DFT results

Task: estimate the LDA result for ScZr2Si in I-4m2.
Answer: theoretical VBM–CBM gap 0.00 eV

Q: What does MS1 give for BeTe in F-43m (+0.75% shear strain between [110] and [001])?
A: The strain energy is 0.211 meV per atom and the σ_shear is 0.403 GPa.

Q: What does r²SCAN give for Mg2SeTe in I-42d?
A: The theoretical direct gap Eg,dir is 3.009 eV.

Q: What does PBEsol give for 15R-SiC in R3m (+1.6% uniaxial strain along [11-20], other dimensions held)?
A: The lowest zone-center optical phonon frequency (negative if imaginary) is 160.3 1/cm.